DFT results

r2SCAN+rVV10 predicts that an S atom (bonded to O) of intact adsorbed SOCl2 on bare TiN(100) (coverage 0.86 per nm²) (remark: partly dissociated, with a bond stretched by over 18%; at best metastable, as a reacted form is lower) has a bond length S-O of 1.55 Å and a height above the adsorbate-free surface's top heavy atom of 2.8 Å.